DFT results

| Crystal | Case | Theory | Remark | Transition-state energy relative to the separated reactants [eV] |
|---|---|---|---|---|
| amorphous SiO2 with 4.1 OH per nm² | reaction [C2F3O2]* + Ru(EtCp)2 → EtCp* + [C2F3O2]Ru(EtCp) (Ru(EtCp)2 = bis(ethylcyclopentadienyl)ruthenium) at a full inhibitor layer of CF3COOH (bound by CF3COOH + OH* → C2O2F3* + H2O; 3.4 per nm²), 1.45 nm² cell | ωB97M-V//r2SCAN+rVV10 | not checked against measurements; from a constrained structure, not a true saddle; one patch of a glass that a learned potential made; the slab has a lower form | 2.76 |